Simulation summary

We ran PET-OMAD-S (machine-learned potential) on Ag2HfWO6 [R-3] (remark: without LO-TO splitting) and found that its highest zone-center phonon is 871 cm-1.

We ran r2SCAN on LaYPd4Al2 [P-6m2, no. 187] and found that its resistivity at 300 K is 18 μΩ cm.

When BaNi [P63/mmc] is calculated with v2-sregTM, the density of states within about 0.2 eV of the Fermi level is 0.803 states/eV per atom.

When CsRbBi2S4 [C2, no. 5] (+2.4% shear, axes [100] and [010]) is calculated with r2SCAN (remark: without LO-TO splitting), the highest zone-center phonon is 305 cm-1.

When YHBr2 [P63/mmc] is calculated with GW (G0W0 from HSE06), the calculated band gap is 5.7 eV.

We ran r2SCAN on Cu2O [Pn-3m] (+1.5% uniaxial strain along [111]) and found that its energy relative to the unstrained cell is 0.163 meV/atom and its uniaxial stress, positive in tension is 0.268 GPa.

When Hg2Ga2Se3Te [R3m, no. 160] is calculated with HSE06+D3(BJ), the formation energy is -0.2 eV/atom.

We ran r2SCAN+D3(BJ)-ATM+SOC on Mg4TaNbN6 [C2, no. 5] and found that its formation energy is -1.3 eV/atom.

When Au2ZnSiS2Se2 [C2] is calculated with r2SCAN+SOC, the calculated band gap is 0.9 eV.

When Ti5Ta [P-1, no. 2] is calculated with PBEsol, the lowest optical phonon at the zone centre (negative if imaginary) is -45.94 cm⁻¹.

When CaScTaAu2 [I-4m2, no. 119] is calculated with PET-MAD-S 1.6 (machine-learned potential), the elastic constant C44 is 29.20 GPa, the Poisson's ratio (Hill average) is 0.375, the longitudinal speed of sound in a polycrystal is 3.570 km/s, the transverse speed of sound in a polycrystal is 1.595 km/s and the elastic Debye temperature is 189.0 K.

When Cu2HgTiS4 [I-42m, no. 121] is calculated with HSE06, the lattice constant a is 5.525 Å, the lattice constant c is 10.74 Å, the density is 5.104 g/cm³ and the mean distance to the nearest neighbour is 2.327 Å.

We ran GW (G0W0 from r2SCAN) on Na4CuI5 [Immm, no. 71] and found that its calculated band gap is 3.2 eV.

When LiNbRhIn [F-43m, no. 216] is calculated with r2SCAN, the volume is 16 Å³/atom.

We ran LDA on BeCd2HgTe4 [I-42m] and found that its elastic constant C33 is 66.91 GPa, its elastic constant C44 is 26.07 GPa, its highest zone-centre vibration of the computed cell is 447.9 cm⁻¹, its energy of mixing from BeCd3Te4 and BeHg3Te4 in the I-42m structure is 0.189 meV/atom, its Poisson's ratio (Hill average) is 0.328 and its longitudinal speed of sound in a polycrystal is 3.402 km/s.

When Ca2Co2BSi [Immm] (-2% biaxial strain in the (100) plane) is calculated with PBEsol, the lowest optical phonon at the zone centre (negative if imaginary) is 100.2 cm⁻¹.

When Y3Sb2S [P-3m1, no. 164] is calculated with r2SCAN+SOC, the volume is 27 Å³/atom.

We ran r2SCAN on ordered In0.875Al0.125N [P3m1, no. 156] and found that its lowest optical phonon at the zone centre (negative if imaginary) is 39.15 cm⁻¹, its lattice thermal conductivity along the c axis at 300 K is 32.21 W/(m K) and its mean lattice thermal conductivity at 300 K with a single isotope of each element is 48.67 W/(m K).

We ran AK13 on InGa3AlP5 [R3m, no. 160] and found that its electron effective mass is 0.23 m_e.

We ran PBEsol on FrICl2 [R-3m, no. 166] and found that its calculated band gap is 2.2 eV.

We ran HISS on HfAu [P4/nmm] and found that its calculated band gap is 0.0 eV.

We ran PET-OMAD-S (machine-learned potential) on CaMgSn [P4/nmm, no. 129] and found that its formation energy is -0.6 eV/atom.

When yttrium pyrogermanate (Y2Ge2O7) [C2/m, no. 12] is calculated with LDA, the calculated band gap is 4.2 eV.

We ran revPBE0 on HgZn3STe3 [P3m1, no. 156] (biaxial ε∥ = +2.4%, (10-10) plane) and found that its volume is 30 Å³/atom.